We ran r²SCAN+rVV10 on SiH4 adsorbed on GaAs(100)-(2×2), ending in As-S pairs (coverage 0.78 per nm², intact) and found that its closest nonbonded contact between adsorbate Si and surface As is 3.67 Å and its largest change in Si–H bond distance upon adsorption is 0.008 Å.